DFT results

| Compound | Space group | System | Theory | Remark | Result |
|---|---|---|---|---|---|
| Sn3MgO4 | Amm2 | +3% shear strain between [010] and [100] | r²SCAN+rVV10 | - | average nearest-neighbour interatomic distance 2.090 Å; shortest center-to-vertex distance in the Sn coordination polyhedron 2.183 Å; maximum distance from Sn to its first-shell neighbors 2.223 Å |
| BaIr | R-3m, #166 | P = 4 GPa | hybrid DFT (HSE06) | - | D(E) averaged from about 0.2 eV below to about 0.2 eV above E_F 0.462 states/eV per atom; maximum site-projected spin moment 0.092 μB |
| Pb3Si11 | I-4m2, #119 | - | DFT (r2SCAN) | - | cell volume per atom 23.7 Å3/atom |
| Pb2Sn2SeTe3 | R3m | +1% biaxial strain in the (0001) plane | hybrid DFT (HSE06) | doubtful: the cells may differ in a second way, such as a distortion that only some of them made, so their differences needn't come from the stated change | shortest center-to-vertex distance in the Se coordination polyhedron 3.050 Å; maximum distance from Se to its first-shell neighbors 3.130 Å |